Computed values

orthorhombic Y₃Pd₄Si₄ [Immm] by r2SCAN -> unscreened plasma energy of free electrons 4.16 eV, least unscreened plasma energy over polarisations 3.67 eV, lowest plasmon 14.61 eV, plasmonic quality −ε1/ε2 at 633 nm 0.51, sunlight absorbed by an opaque piece 41 %, daylight through a 10 nm film 50 %
orthorhombic BaMgPd [Pnma] by r2SCAN -> plasma frequency 3.14 eV, rms Fermi velocity 5.00 ×10⁵ m/s, resistivity times mean free path 26.6 ×10⁻¹⁶ Ω m², lowest plasma frequency 2.84 eV, highest plasma frequency 3.45 eV, resistivity times mean free path along best axis 22.0 ×10⁻¹⁶ Ω m²